First-principles data

crystal  space group  system  theory  result  experiment
TaO2  I41/a  -  r2SCAN  energy above hull 40 meV/atom; cohesive energy 7.40 eV/atom; density 10.11 g/cm³; formation energy with spin-orbit coupling -2.846 eV/atom  TaO2 (phase not stated): density = 10 g/cm³ (tetragonal)
Ga2SiSe  I-42d  at 600 K  r2SCAN  frequency below which heat is carried in 100 nm grains (50%) 61 cm-1; frequency below which heat is carried in 100 nm grains (90%) 138 cm-1  -
Ba2ZnSc(BO3)3  P-1  at 300 K  r2SCAN  frequency below which heat is carried (50%) 45 cm-1; frequency below which heat is carried (90%) 123 cm-1  -
tetragonal BaBe$_2$N$_2$  No. 140  -  r2SCAN  electron Frohlich coupling 1.45; electron polaron binding 79 meV; electron polaron mass 0.62 m_e; mean longitudinal polar phonon 53 meV  -
rhombohedral CsNdS$_2$  No. 166  p-type conduction  r2SCAN + SOC  Seebeck coefficient at 600 K (doping 1e+18 per cm³) 699 μV/K; Seebeck coefficient at 600 K (doping 1e+19 per cm³) 501 μV/K; Seebeck coefficient at 600 K (doping 1e+20 per cm³) 313 μV/K; Seebeck coefficient at 600 K (doping 1e+21 per cm³) 164 μV/K  -
orthorhombic La$_2$SiO$_4$Se  No. 57  -  r2SCAN  highest polar longitudinal frequency 966 cm-1  -
margarosanite (Ca$_2$PbSi$_3$O$_9$)  -  -  r2SCAN  electron Frohlich coupling 4.52; electron polaron binding 247 meV; hole Frohlich coupling 10.2; mean longitudinal polar phonon 51 meV  -
rhombohedral TaCo$_3$  No. 166  Ta 4f core level, reference: tantalum, in space group 229  r2SCAN  binding energy from the Fermi level 22.50 eV; binding energy shift 0.90 eV; initial state part of the shift 0.67 eV; screening part of the shift 0.22 eV  -